DFT results

Compound & Method & Remark & n-SBH [eV] & p-SBH [eV] \\
\hline
AlAs(110) covered by Yb & r2SCAN with HSE06 band edges & this method failed a lab check: a barrier's change between two contacts on one III–V crystal; this method failed a lab check: a barrier's change between two nitrides or other such compounds on Si or Ge & 0.523 & 1.47 \\
Ge(111) covered by Sc & r2SCAN with HSE06 band edges & - & 0.319 & 0.334 \\